c-In2O3, substitutional Cr impurity at the In site (Cr_In), charge +2, spin 1/2, on the In site with 6 O at a mean 2.19 Å, about C2 symmetry, nucleus: In with 6 O at 2.10 to 2.47 Å, 3.46 Å from the atom with the most spin, mean of 2 alike
functional: HSE06
remark: the isotropic part lacks core polarization
A(¹¹⁵In) principal value (smallest in magnitude): 36.8 MHz
indium-115 hyperfine tensor eigenvalue with the second-largest absolute value: 37.6 MHz
largest-magnitude principal component of the indium-115 hyperfine interaction: 40.5 MHz

cubic AlSb (space group F-43m, cubic), hydrogen interstitial at the Sb-core 30-degree Shockley partial, Burgers vector 1/6⟨112⟩, line along ⟨110⟩, glide plane (111), core structure: glide set, with its core atoms paired along the line, one defect per 17.5 Å of line
functional: r2SCAN
remark: not checked against measurements
Fermi level above the bulk VBM at which the defect in the bulk changes between charge states +1 and -1: 0.48 eV

amorphous indium-zinc oxide (1:1 In:Zn), H atom (neighbours Zn at 1.64 Å (which has 3 O), In at 1.91 Å (4 O); nearest O at 2.90 and 2.96 Å) at an O vacancy holding one H (charge 0; as H on metal; the missing O was bonded to 1 In and 2 Zn; nearest metals Zn at 1.6 Å, In at 2.1 Å, Zn at 2.3 Å, In at 2.9 Å and Zn at 3.4 Å)
functional: HSE06 on r²SCAN geometries
remark: not checked against measurements; a learned potential made the glass; this form is never the stable one in HSE06
one-third of the trace of the ¹H hyperfine tensor: 38.4 MHz
¹H HFCC (smallest-magnitude principal component): 34.6 MHz
¹H hyperfine interaction along the principal axis of second-strongest coupling: 34.8 MHz
principal ¹H hyperfine coupling constant of greatest magnitude: 45.8 MHz

wurtzite ZnO, substitutional Na impurity at the Zn site complexed with a substitutional Ag impurity at the Zn site (Na_Zn–Ag_Zn), most favourable atomic arrangement for each defect charge
functional: HSE06
remark: the pair may not be bound; not checked against measurements
variation in defect formation energy with Fermi level at the top of the valence band, charge state -2, isotropic volume change of -1.5%: 166 meV
variation in defect formation energy with Fermi level at the top of the valence band, charge state -2, isotropic volume change of +1.5%: -172 meV
change in defect formation energy at -2% biaxial strain in the (001) plane for charge state -2, with the Fermi level at the VBM: 209 meV
change in defect formation energy at +2% biaxial strain in the (001) plane for charge state -2, with the Fermi level at the VBM: -310 meV
strain-induced shift in formation energy for the lowest-energy defect orientation, uniaxial stress along [100], -1% strain, q = -2, E_F = E_VBM: -2 meV
strain-induced shift in formation energy for the lowest-energy defect orientation, uniaxial stress along [100], +1% strain, q = -2, E_F = E_VBM: -74 meV

HfF4(-111), ligand transfer F* + Hacac → acac* + HF, which hands acac to a top Hf atom (originally bonded to 6 F), 1.78 nm² cell
functional: r²SCAN+rVV10
Bader charge of the reacting Hf at the TS: 2.89 e
Bader charge of the reacting F at the TS: -0.74 e
Bader charge of the reacting H at the TS: 0.68 e

wet-etch step in which H3PO4 in water breaks the Y-O bond of the Y2O3 cluster model YF2(H2O)-OY(OH)2(H2O), 3 extra explicit H2O, [etchant] = 1 M, incoming ligand coordinates to the metal first
functional: PBE0-D3(BJ)/SMD//B3LYP-D4
remark: this method missed its lab check; rough, as its top isn't a saddle; the metal has fewer neighbors than in many solids, so may react far more easily than its film; the metal may hold too few waters; ωB97M-V's barriers on metals are below measured ones; forms with a further bridge, which can be much lower, were left out
Gibbs free energy barrier at 25 °C (largest rise from the reactants or any preceding minimum): 31.0 kJ/mol
log10(k_Eyring/s⁻¹) per bond at 25 °C with 1 mol/L etchant: 7.4

substitutional Al at a site 3.1 Å below the W(100) surface
functional: r²SCAN+rVV10 on rescaled rev-vdW-DF2 geometries
remark: the same calculation in rev-vdW-DF2 missed its lab check on pure metals
energy to replace one tungsten atom with aluminum using the elemental solids as reservoirs: -0.02 eV
energy of segregation from the corresponding site 4.6 Å deep to this site (negative if favorable): -0.48 eV

reaction SiH3N(CH3)2* → N(CH3)2* + SiH3* on Ru/Si-terminated CsCl-type RuSi(110) precovered with 12.3 F per nm², in-plane cell area 0.97 nm²
functional: harmonic transition-state theory on rev-vdW-DF2
remark: this method missed its lab check on clean surfaces' barriers; the layer has a lower arrangement that the search missed; the surface itself rearranges; counts from the reactant's rearranged layer; the top may be too high, as its layer is in a higher form than the reactant's; may include a further rebuilding of the surface; only an estimate, as no saddle converged; may be too fast, as any rise to the separated fragments isn't counted
log10 of the reactive sticking coefficient at 300 °C, neglecting site blocking by the layer: -48.0

substitutional In on the W site in amorphous Ru46W28N26, arithmetic mean over sites
functional: PBEsol on r²SCAN geometries
remark: not checked against measurements; a learned potential made the glass; only 2 sites gave a value
E_f of the substitutional defect relative to bulk In and bulk W: 1.59 eV

H2* → 2 H* on the (100) facet of RuAl, Al-terminated and precovered with 5.6 I per nm², in-plane cell area 1.07 nm²
functional: rev-vdW-DF2
remark: not checked against measurements; a stray imaginary mode, so a lower structure may lie near
ΔE of reaction with adsorbates at infinite separation: -0.34 eV

non-crystalline In–Ga–Zn oxide with [In]:[Ga]:[Zn] = 4:1:1, O atom (bonded to 3 In and 1 Zn at 2.00 to 2.17 Å), non-defective cell, melt-quench realization 6
functional: r²SCAN with semicore states
remark: such values missed their lab check; a learned potential made the glass
¹⁷O C_Q: 1.92 MHz

zinc-blende GaP, substitutional Ti impurity at the Ga site (Ti_Ga), charge 0, spin 1/2, about D2 symmetry, nucleus: Ga with 4 P at 2.36 Å, 3.87 Å from the atom with the most spin, mean of 4 alike
functional: HSE06
remark: the isotropic part lacks core polarization
gallium-69 contact hyperfine constant: 49.9 MHz
dipolar hyperfine coupling T(⁶⁹Ga) (A∥ = A_iso + 2T): 1.84 MHz